Crystal	Theory	Zero-point energy correction at the permeation transition state relative to the free gas [eV]
graphene (free-standing) with a six-atom, single-ring vacancy, plus one Xe atom	r²SCAN+rVV10	0.010